DFT results

| Compound | Space group | Case | Functional | Result |
|---|---|---|---|---|
| Lu2 S4 Th1 | P2/m | - | r²SCAN | magnetization M 0.00 μ_B/atom |
| La1 Li2 Sb2 | P3̄m1 | no spin | r²SCAN | shear modulus 10 GPa; E 28 GPa |